Computed values

r2SCAN predicts that an Ag9Cu(1 0 1) slab (#83) (10.1 Å film) has a density of states within about 0.2 eV of the Fermi energy of 0.272 states/eV per atom.
r2SCAN predicts that WPd3 (I4/mmm) has a density of states within about 0.4 eV of the Fermi energy of 0.610 states/eV per atom.